Computed values

[SCAN] Al4P3As [Pm], Se-for-P substitution (site 1 of 3), 1 in every 12 substituted: theoretical widest band gap in the vicinity of the Fermi level = 1.998 eV, theoretical ε(lowest unoccupied) − ε(highest occupied) = 0.000 eV
[HSE06@PBE] LaSi2TaO8 [I-4m2], (100) surface, 6.9 Å thick film: theoretical electronic band gap = 5.09 eV
[rVV10] WTe2 [R3m], ultrathin sheet, layer count 4 (remark: doubtful): conduction band minimum below the vacuum level = 4.01 eV
[LDA] HfZr2CN2 [P3m1]: D(E) averaged from about 0.4 eV below to about 0.4 eV above E_F = 0.292 states/eV per atom
[PBEsol] HgPb2Sn [Cm]: DOS at E_F = 0.496 states/eV per atom, average band velocity magnitude at E_F = 10.36 10⁵ m/s
[PBEsol] YScF6 [Fm-3m], Ti-for-Y substitution, 1 in every 4 substituted: M_tot per cell = 1.001 μ_B, largest local spin magnetic moment μ_spin = 0.856 μ_B
[PBE] ThCr2Si2-type KNi2Se2 [I4/mmm], neutral Ni vacancy, 25-atom cell: average outward movement of the atoms coordinating the defect site = 0.019 angstrom, displacement d_max of the most displaced host atom = 0.053 angstrom
[LDA] tetragonal PdF2, (100) surface, 12.0 Å thick film: WF = 7.06 eV
[PBEsol] GePbCSn [P3m1], (11-20) surface, 4.0 Å film: conduction band minimum below the vacuum level = 4.05 eV
[B3LYP] SnSi2O6 [C2], neutral Sn vacancy, 36-atom cell (remark: doubtful): theoretical widest band gap in the vicinity of the Fermi level = 3.141 eV
[HSE06@PBE] InGaTe2, Zn substituting for Ga in a sheet, 1 in 9: largest local spin magnetic moment μ_spin = 0.062 μ_B
[EAM (force field)] PtCuAl4 [P4/mmm]: lowest Γ-point phonon frequency excluding acoustic modes (imaginary reported as negative) = 36.95 cm⁻¹
[r2SCAN+D3(BJ)-ATM] HfTh3Pd12 [P-3m1], neutral interstitial H atom, 32-atom supercell, elemental reference states: E_form = 0.63 eV
[PBEsol] ZrSiC2 [P63mc], Sc substituting for Zr, under +1% of biaxial strain in the (0001) plane (on the ordered crystal's own axes), 25% Sc: theoretical widest band gap in the vicinity of the Fermi level = 0.663 eV, theoretical ε(lowest unoccupied) − ε(highest occupied) = 0.000 eV
[r2SCAN] Sn2GeSiO8 [P2], neutral Ge antisite on the Si site, 48-atom supercell, elemental reference states: E_form = 3.00 eV
[PBEsol] WMoN [P2/m], (110) surface, 4.9 Å thick film (remark: doubtful): D(E) averaged from about 0.2 eV below to about 0.2 eV above E_F = 0.499 states/eV per atom
[PBE] Fe3Co [Cmmm], (010) surface, 4.0 Å thick film: net magnetization = 2.50 μB/atom
[PBEsol] HfV3Si4Ge4 [C222]: mean interatomic distance between hafnium and its 10 nearest neighbouring atoms = 2.726 angstrom
[PBE] LiAlO2 [P41212], (001) surface, 6.3 Å film: ionization energy = 6.32 eV
[r2SCAN] cotunnite-type CaH2, (010) surface, 5.3 Å thick film: conduction band minimum below the vacuum level = 0.85 eV
[PBE] Cu [Fm-3m], Al substituting for Cu, 1 in 27: cell parameter a = 3.642 angstrom, mean dopant–neighbour distance over the 12 closest atoms = 2.583 angstrom, relative change in volume per atom = 0.859 %
[PBEsol] Pt6Li6Zn2SnGe [Fmm2]: D(E) averaged from about 0.4 eV below to about 0.4 eV above E_F = 0.393 states/eV per atom
[PBEsol] GaTe, neutral Te antisite on the Ga site in a sheet, 36-atom simulation cell (remark: doubtful): WF = 4.83 eV
[PBE] CdZn4O5 [Cm]: cell parameter a = 11.07 angstrom, lattice parameter b = 3.322 angstrom, c lattice constant = 8.193 angstrom, ρ = 5.746 g/cc, mean nearest-neighbor separation = 2.018 angstrom, conventional unit cell angle β = 119.5 °